compound, space group, method, result
Mg2CoNiGe2, "Ibam, No. 72", r²SCAN, mean Bader basin volume (Mg) 6.2 Å³; mean Bader basin volume (Co) 14.2 Å³; mean Bader basin volume (Ni) 14.4 Å³; mean Bader basin volume (Ge) 26.0 Å³
Rb4As2Se5, Cm, r2SCAN+rVV10, "band centre from the valence band top (filled shells, Se 4p) -1.44 eV"
Y5Rh2Pt2, Cmce, r²SCAN, states at Fermi level with spin-orbit coupling 0.51 per eV per atom; cohesive energy with spin-orbit coupling 5.56 eV/atom
CuC4ONH7Cl, C2/m, r2SCAN+rVV10 shifted to the HSE06 gap, refractive index at long wavelengths 1.72; electronic permittivity 2.96; refractive index at 589 nm 1.76; birefringence at long wavelengths 0.209; birefringence at 589 nm 0.239; Abbe number 28
Hf3Zr3ZnSb2, P-62m, r²SCAN, "electrons per atom (filled shells, Sb 5s) 1.4; band centre from the Fermi level (filled shells, Sb 5s) -10.30 eV; electrons per atom (filled shells, Sb 5p) 3.6; band centre from the Fermi level (filled shells, Sb 5p) -3.65 eV"
CrNi9Al2, P4/mmm, r²SCAN, interband ε2 (0.5 eV) 60; interband ε2 (0.75 eV) 58; interband ε2 (1 eV) 61; interband ε2 (1.25 eV) 65; interband ε2 (1.5 eV) 50; interband ε2 (2 eV) 29
CmHAt2, "P63/mmc, No. 194", HSE06, theoretical band gap 3.35 eV
Cr2Te3, "P-31c, No. 163", r²SCAN, mean Bader basin volume (Cr) 12.4 Å³; mean Bader basin volume (Te) 34.6 Å³